Calculated properties

With DD-RSH-CAM, we obtain for an As-on-O antisite defect in YZnAsO (P4/nmm) (remark: further charges may be stable) an E(2+/1+) - E_VBM of 0.30 eV, an E_CBM - E(2+/1+) of 1.56 eV, an E(1+/0) - E_VBM of 0.90 eV, an E_CBM - E(1+/0) of 0.96 eV, an E(0/1−) - E_VBM of 1.39 eV and an E_CBM - E(0/1−) of 0.47 eV. Calculations on a random alloy of Mo0.875Cr0.125Te2 (P63/mmc) with r2SCAN+rVV10 yield an average molybdenum–tellurium nearest-neighbour (NN) separation of 2.72 Å and an average chromium–tellurium nearest-neighbour (NN) separation of 2.68 Å.